Computed values

According to r2SCAN, GdAu<sub>2</sub>Zn<sub>3</sub> (space group #191) has a Gd 5d partial density of states at the Fermi level per eV per Gd atom of 0.96, a Gd 4f partial density of states at the Fermi level per eV per Gd atom of 0.062, an Au 5d partial density of states at the Fermi level per eV per Au atom of 0.075 and a Zn 3d partial density of states at the Fermi level per eV per Zn atom of 0.008.
According to r2SCAN, SrLaAgSi<sub>3</sub> (space group #69) has a Sr 4d partial density of states at the Fermi level per eV per Sr atom of 0.70, a La 5d partial density of states at the Fermi level per eV per La atom of 0.97, a La 4f partial density of states at the Fermi level per eV per La atom of 0.089, an Ag 4d partial density of states at the Fermi level per eV per Ag atom of 0.049 and a Si 3p partial density of states at the Fermi level per eV per Si atom of 0.20.
At the r2SCAN level, Sc5Rh6Ga (space group Immm) shows a Sc 3d partial density of states at the Fermi level per eV per Sc atom of 0.18, a Rh 4d partial density of states at the Fermi level per eV per Rh atom of 0.14, a Ga 4s partial density of states at the Fermi level per eV per Ga atom of 0.020 and a Ga 4p partial density of states at the Fermi level per eV per Ga atom of 0.27.
According to r2SCAN, YNiRhGe2 (space group I-4m2) has an Y 4d partial density of states at the Fermi level per eV per Y atom of 0.59, a Ni 3d partial density of states at the Fermi level per eV per Ni atom of 0.56, a Rh 4d partial density of states at the Fermi level per eV per Rh atom of 0.61, a Ge 4s partial density of states at the Fermi level per eV per Ge atom of 0.032 and a Ge 4p partial density of states at the Fermi level per eV per Ge atom of 0.25.
At the r2SCAN level, ZrAg<sub>2</sub>Zn<sub>9</sub> (space group #166) shows a Zr 4d partial density of states at the Fermi level per eV per Zr atom of 2.27, an Ag 4d partial density of states at the Fermi level per eV per Ag atom of 0.031 and a Zn 3d partial density of states at the Fermi level per eV per Zn atom of 0.009.
According to r2SCAN, HfPdAgZn (space group F-43m) has a Hf 5d partial density of states at the Fermi level per eV per Hf atom of 1.36, a Pd 4d partial density of states at the Fermi level per eV per Pd atom of 0.25, an Ag 4d partial density of states at the Fermi level per eV per Ag atom of 0.11 and a Zn 3d partial density of states at the Fermi level per eV per Zn atom of 0.009.
According to r2SCAN, Mg4Pt2InGe (space group P-6m2) has a Pt 5d partial density of states at the Fermi level per eV per Pt atom of 0.11, an In 5s partial density of states at the Fermi level per eV per In atom of 0.043, an In 5p partial density of states at the Fermi level per eV per In atom of 0.34, a Ge 4s partial density of states at the Fermi level per eV per Ge atom of 0.050 and a Ge 4p partial density of states at the Fermi level per eV per Ge atom of 0.25.
According to r2SCAN, Mg8CuIn2 (space group Immm) has a Cu 3d partial density of states at the Fermi level per eV per Cu atom of 0.042, an In 5s partial density of states at the Fermi level per eV per In atom of 0.059 and an In 5p partial density of states at the Fermi level per eV per In atom of 0.58.
According to r2SCAN, La<sub>5</sub>AuIn<sub>4</sub> (space group #123) has a La 5d partial density of states at the Fermi level per eV per La atom of 0.95, a La 4f partial density of states at the Fermi level per eV per La atom of 0.095, an Au 5d partial density of states at the Fermi level per eV per Au atom of 0.13, an In 5s partial density of states at the Fermi level per eV per In atom of 0.034 and an In 5p partial density of states at the Fermi level per eV per In atom of 0.35.
According to r2SCAN, V2Co2Au (space group P4/mbm) has a V 3d partial density of states at the Fermi level per eV per V atom of 1.12, a Co 3d partial density of states at the Fermi level per eV per Co atom of 0.56 and an Au 5d partial density of states at the Fermi level per eV per Au atom of 0.21.
According to r²SCAN+rVV10, Ca2RhAl (space group R3m) has a Ca 3d partial density of states at the Fermi level per eV per Ca atom of 0.38, a Rh 4d partial density of states at the Fermi level per eV per Rh atom of 0.35 and an Al 3p partial density of states at the Fermi level per eV per Al atom of 0.61.
At the r2SCAN level, GdCo<sub>2</sub>B<sub>2</sub>C (space group #139) shows a Gd 5d partial density of states at the Fermi level per eV per Gd atom of 0.19, a Gd 4f partial density of states at the Fermi level per eV per Gd atom of 0.020, a Co 3d partial density of states at the Fermi level per eV per Co atom of 0.82, a B 2p partial density of states at the Fermi level per eV per B atom of 0.080 and a C 2p partial density of states at the Fermi level per eV per C atom of 0.11.
According to r2SCAN, Sc<sub>3</sub>Pd<sub>12</sub>Sb (space group #123) has a Sc 3d partial density of states at the Fermi level per eV per Sc atom of 0.27, a Pd 4d partial density of states at the Fermi level per eV per Pd atom of 0.27, a Sb 5s partial density of states at the Fermi level per eV per Sb atom of 0.017 and a Sb 5p partial density of states at the Fermi level per eV per Sb atom of 0.32.
At the r2SCAN level, Sr<sub>2</sub>YPd<sub>4</sub>Sb<sub>3</sub> (space group #115) shows a Sr 4d partial density of states at the Fermi level per eV per Sr atom of 0.49, an Y 4d partial density of states at the Fermi level per eV per Y atom of 0.79, a Pd 4d partial density of states at the Fermi level per eV per Pd atom of 0.33, a Sb 5s partial density of states at the Fermi level per eV per Sb atom of 0.042 and a Sb 5p partial density of states at the Fermi level per eV per Sb atom of 0.58.
According to r2SCAN, Sc<sub>5</sub>NbC<sub>4</sub> (space group #12) has a Sc 3d partial density of states at the Fermi level per eV per Sc atom of 0.40, a Nb 4d partial density of states at the Fermi level per eV per Nb atom of 0.31 and a C 2p partial density of states at the Fermi level per eV per C atom of 0.095.
According to r2SCAN, TaOs3Be8 (space group P3m1) has a Ta 5d partial density of states at the Fermi level per eV per Ta atom of 0.29 and an Os 5d partial density of states at the Fermi level per eV per Os atom of 0.59.
At the r2SCAN level, Y<sub>5</sub>MgAu<sub>6</sub> (space group #71) shows an Y 4d partial density of states at the Fermi level per eV per Y atom of 0.73 and an Au 5d partial density of states at the Fermi level per eV per Au atom of 0.078.
At the r2SCAN level, Ca<sub>4</sub>AgAu<sub>3</sub> (space group #139) shows a Ca 3d partial density of states at the Fermi level per eV per Ca atom of 0.72, an Ag 4d partial density of states at the Fermi level per eV per Ag atom of 0.032 and an Au 5d partial density of states at the Fermi level per eV per Au atom of 0.048.
At the r2SCAN level, Cr<sub>2</sub>NiPt<sub>6</sub> (space group #69) shows a Cr 3d partial density of states at the Fermi level per eV per Cr atom of 0.80, a Ni 3d partial density of states at the Fermi level per eV per Ni atom of 0.98 and a Pt 5d partial density of states at the Fermi level per eV per Pt atom of 0.52.
At the r2SCAN level, Ta<sub>14</sub>V (space group #136) shows a Ta 5d partial density of states at the Fermi level per eV per Ta atom of 0.62 and a V 3d partial density of states at the Fermi level per eV per V atom of 0.75.
At the r²SCAN+rVV10 level, CaLa<sub>2</sub>ScSe<sub>4</sub> (space group #10) shows a Ca 3d partial density of states at the Fermi level per eV per Ca atom of 0.22, a La 5d partial density of states at the Fermi level per eV per La atom of 0.94, a La 4f partial density of states at the Fermi level per eV per La atom of 0.18, a Sc 3d partial density of states at the Fermi level per eV per Sc atom of 1.05 and a Se 4p partial density of states at the Fermi level per eV per Se atom of 0.067.
At the r2SCAN level, RhCuZnIn (space group #216) shows a Rh 4d partial density of states at the Fermi level per eV per Rh atom of 0.65, a Cu 3d partial density of states at the Fermi level per eV per Cu atom of 0.099, a Zn 3d partial density of states at the Fermi level per eV per Zn atom of 0.010, an In 5s partial density of states at the Fermi level per eV per In atom of 0.062 and an In 5p partial density of states at the Fermi level per eV per In atom of 0.44.
According to r2SCAN, Er<sub>2</sub>Ni<sub>21</sub>B<sub>6</sub> (space group #225) has an Er 5d partial density of states at the Fermi level per eV per Er atom of 0.20, a Ni 3d partial density of states at the Fermi level per eV per Ni atom of 0.57 and a B 2p partial density of states at the Fermi level per eV per B atom of 0.19.
According to r2SCAN, Pd5AuZn6 (space group Cmmm) has a Pd 4d partial density of states at the Fermi level per eV per Pd atom of 0.13, an Au 5d partial density of states at the Fermi level per eV per Au atom of 0.053 and a Zn 3d partial density of states at the Fermi level per eV per Zn atom of 0.006.